RPBE//rev-vdW-DF2 gives the reaction TaH3Cp2(g) + 2 SiCl4(g) + 25/6 H2(g) → TaSi2(s) + 10/3 CH3CCH(g) + 8 HCl(g) (remark: this method missed its lab check, putting depositions too far uphill) an electronic energy of reaction of 8.39 eV, a free energy of reaction, ΔGr, at 200 °C and a partial pressure of 1 bar for each gas of 4.69 eV, a free energy of reaction, ΔGr, at 300 °C and a partial pressure of 1 bar for each gas of 3.91 eV and a free energy of reaction, ΔGr, at 400 °C and a partial pressure of 1 bar for each gas of 3.14 eV. rev-vdW-DF2 predicts that the reaction Ni(dmap)2(g) + 2 Al(CH3)3(g) → Ni(s) + 2 Al(dmap)(CH3)2(g) + C2H2(g) + 2 H2(g) (dmap: 1-dimethylamino-2-propoxide) (remark: this method missed its lab check, putting depositions too far uphill) has an electronic energy of reaction of -0.90 eV, a free energy of reaction, ΔGr, at 200 °C and a partial pressure of 1 bar for each gas of -2.22 eV, a free energy of reaction, ΔGr, at 300 °C and a partial pressure of 1 bar for each gas of -2.42 eV and a free energy of reaction, ΔGr, at 400 °C and a partial pressure of 1 bar for each gas of -2.63 eV.